DFT results

Task: estimate the r2SCAN meta-GGA result for Au4Be2Bi in Cmcm.
Answer: crystallographic density Dx 14.00 g/cm³, decomposition energy ΔEd (compound minus competing phases) 32 meV/atom, cohesive energy 3.44 eV atom⁻¹ and N(EF) 0.28 per eV per atom